First-principles data

non-crystalline SiLaON (27.2 at.% Si, 9.5 at.% La, 52.5 at.% O and 10.8 at.% N); r2SCAN meta-GGA (remark: a learned potential made the glass); calculated bandgap energy with band tails included 3.579 eV
non-crystalline SiTaON (24.3 at.% Si, 9.9 at.% Ta, 50.7 at.% O and 15.1 at.% N); r2SCAN meta-GGA (remark: a learned potential made the glass); calculated bandgap energy with band tails included 2.926 eV
amorphous Si94Sc6 oxide; HSE06 hybrid DFT (remark: a learned potential made the glass); calculated bandgap energy with band tails included 6.325 eV
non-crystalline AlSiON (24.3 at.% Al, 16.9 at.% Si, 35.9 at.% O and 22.9 at.% N); HSE06 hybrid DFT (remark: a learned potential made the glass); calculated bandgap energy with band tails included 3.993 eV
silicon tantalum oxide glass (Ta/(Si+Ta) = 0.05); HSE06 hybrid DFT (remark: a learned potential made the glass); calculated bandgap energy with band tails included 6.127 eV
non-crystalline AlSiON (26 at.% Al, 15.3 at.% Si, 37 at.% O and 21.7 at.% N); HSE06 hybrid DFT (remark: a learned potential made the glass); calculated bandgap energy with band tails included 4.234 eV
non-crystalline AlSiON (25 at.% Al, 14.7 at.% Si, 47.7 at.% O and 12.7 at.% N); HSE06 hybrid DFT (remark: a learned potential made the glass); calculated bandgap energy with band tails included 4.500 eV